Simulation summary

## ordered CdS0.75Se0.25 in No. 139
AM05 results
E_f: -0.4 eV/atom

## Tl2Au2Se3S in Amm2, +2.4% uniaxial strain along [010]
HISS results
remark: doubtful
computed band gap: 0.6 eV